gas-phase dissociative ionization e⁻ + tBuNHNH2 → CH3C(CH2)(CH3)NHNH2 + H⁺ + 2 e⁻, parent molecule: tert-butylhydrazine by r²SCAN-D4//ωB97X-D3(BJ) => 0 K thermochemical threshold energy 17.68 eV
gas-phase dissociative ionization e⁻ + MoCl5(SMe) → MoCl4(SMe) + Cl⁺ + 2 e⁻ by r²SCAN-D4//ωB97X-D3(BJ) (remark: not checked against measurements) => 0 K thermochemical threshold energy 14.27 eV
gas-phase ion-pair formation e⁻ + AlMe2(NEtMe) → AlMe2⁻ + NEtMe⁺ (rearranged) + e⁻ by ωB97M-V//ωB97X-D3(BJ) (remark: not checked against measurements) => 0 K thermochemical threshold energy 8.38 eV
gas-phase dissociative electron attachment e⁻ + SiH3(hfac) → SiH2(hfac) + H⁻, hfac: hexafluoroacetylacetonato by r²SCAN-D4//ωB97X-D3(BJ) (remark: not checked against measurements) => 0 K thermochemical threshold energy 0.83 eV
gas-phase dissociative ionization e⁻ + SiMe3(OEt) → SiMe3⁺ + OEt + 2 e⁻ by ωB97M-V//ωB97X-D3(BJ) (remark: not checked against measurements; a structure keeps a stray imaginary mode) => 0 K thermochemical threshold energy 11.10 eV
the gas-phase ion-pair formation e⁻ + EtCOMe → CH3CHC(O)CH3⁺ (rearranged) + H⁻ + e⁻, parent molecule: 2-butanone by r²SCAN-D4//ωB97X-D3(BJ) (remark: not checked against measurements) => 0 K thermochemical threshold energy 9.98 eV
the gas-phase dissociative electron attachment e⁻ + SiH3(NsBu2) → SiH3⁻ + NsBu2 by ωB97M-V//ωB97X-D3(BJ) (remark: not checked against measurements) => 0 K thermochemical threshold energy 2.30 eV
electron-impact fragmentation of (CF₃)₂CHOH gas into the cation CF₃CH(CF₂)OH⁺ and the atomic anion F⁻, parent molecule: hexafluoroisopropanol by ωB97M-V//ωB97X-D3(BJ) (remark: not checked against measurements) => 0 K thermochemical threshold energy 10.26 eV
gas-phase dissociative ionization e⁻ + YCl2(OiPr) → YCl2 + OiPr⁺ (rearranged) + 2 e⁻ by r²SCAN-D4//ωB97X-D3(BJ) (remark: not checked against measurements) => 0 K thermochemical threshold energy 10.63 eV
gas-phase dissociative ionization e⁻ + Ge(allyl)Me3 → GeMe3⁺ + allyl + 2 e⁻ by B2GP-PLYP-D3(BJ)//ωB97X-D3(BJ) (remark: not checked against measurements) => 0 K thermochemical threshold energy 9.07 eV
the gas-phase dissociative ionization e⁻ + Hthd → (CH3)3CC(OH)CHCO + tBu⁺ + 2 e⁻, parent molecule: 2,2,6,6-tetramethyl-3,5-heptanedione (enol) by ωB97M-V//ωB97X-D3(BJ) => 0 K thermochemical threshold energy 10.20 eV
the gas-phase dissociative ionization e⁻ + Ir(MeCp)(cod) → Ir(cod) + MeCp⁺ + 2 e⁻, cod: 1,5-cyclooctadiene by PBE0-D3(BJ)//ωB97X-D3(BJ) (remark: not checked against measurements; a ground state's spin is unsure) => 0 K thermochemical threshold energy 12.81 eV